- Sr3Ir2Sn4 (C2/m): DFT (r2SCAN) calculated band gap with spin-orbit coupling 0.00 eV